First-principles data

DFT (r2SCAN) predicts that Cr2VS4 [C2/m] has a mean Bader basin volume V_Bader of Cr of 9.4 Å^3, a mean Bader basin volume V_Bader of V of 10.4 Å^3 and a mean Bader basin volume V_Bader of S of 22.0 Å^3.
DFT (r2SCAN) predicts that AmCmV2O8 [I-4m2, #119] has a mean Bader basin volume V_Bader of Am of 16.8 Å^3, an average QTAIM atomic volume of Cm of 16.4 Å^3, a mean Bader basin volume V_Bader of V of 7.5 Å^3 and a mean Bader basin volume V_Bader of O of 15.4 Å^3.
r2SCAN+rVV10 gives CoRhTe4 [P2/m, #10] a mean Bader basin volume V_Bader of Co of 12.2 Å^3, a mean Bader basin volume V_Bader of Rh of 17.7 Å^3 and a mean Bader basin volume V_Bader of Te of 27.5 Å^3.
r2SCAN+rVV10 predicts that Ba2Cu2ZrSe5 [C2/m, #12] has a mean Bader basin volume V_Bader of Ba of 26.1 Å^3, a mean Bader basin volume V_Bader of Cu of 13.9 Å^3, a mean Bader basin volume V_Bader of Zr of 13.9 Å^3 and a mean Bader basin volume V_Bader of Se of 30.5 Å^3.
DFT (r2SCAN) predicts that Hf2FePt9 [P4/mmm, #123] has a mean Bader basin volume V_Bader of Hf of 11.2 Å^3, a mean Bader basin volume V_Bader of Fe of 9.9 Å^3 and a mean Bader basin volume V_Bader of Pt of 17.2 Å^3.
DFT (r2SCAN) gives Sc3RhIn2 [Cmmm, #65] a mean Bader basin volume V_Bader of Sc of 12.1 Å^3, a mean Bader basin volume V_Bader of Rh of 28.4 Å^3 and a mean Bader basin volume V_Bader of In of 29.0 Å^3.
DFT (r2SCAN) predicts that ScAu4In [C2/m] has a mean Bader basin volume V_Bader of Sc of 10.2 Å^3, a mean Bader basin volume V_Bader of Au of 21.4 Å^3 and a mean Bader basin volume V_Bader of In of 16.4 Å^3.
r2SCAN+rVV10 predicts that Sr2In3Bi2 [C2/m] has a mean Bader basin volume V_Bader of Sr of 21.9 Å^3, a mean Bader basin volume V_Bader of In of 31.1 Å^3 and a mean Bader basin volume V_Bader of Bi of 42.4 Å^3.
r2SCAN+rVV10 gives Au2Sn2Sb [Cc, #9] a mean Bader basin volume V_Bader of Au of 24.7 Å^3, a mean Bader basin volume V_Bader of Sn of 23.8 Å^3 and a mean Bader basin volume V_Bader of Sb of 26.4 Å^3.
r2SCAN+U gives Mn6O11F [C2] a mean Bader basin volume V_Bader of Mn of 6.8 Å^3, a mean Bader basin volume V_Bader of O of 10.9 Å^3 and a mean Bader basin volume V_Bader of F of 10.4 Å^3.
DFT (r2SCAN) predicts that SrWO4 [Cmc21] has a mean Bader basin volume V_Bader of Sr of 16.3 Å^3, a mean Bader basin volume V_Bader of W of 8.8 Å^3 and a mean Bader basin volume V_Bader of O of 13.9 Å^3.
r2SCAN+rVV10 gives C10H10Cl6N2Os [Ibam] a mean Bader basin volume V_Bader of N of 13.4 Å^3, a mean Bader basin volume V_Bader of H of 4.5 Å^3, a mean Bader basin volume V_Bader of Os of 13.6 Å^3, a mean Bader basin volume V_Bader of C of 10.3 Å^3 and a mean Bader basin volume V_Bader of Cl of 27.9 Å^3.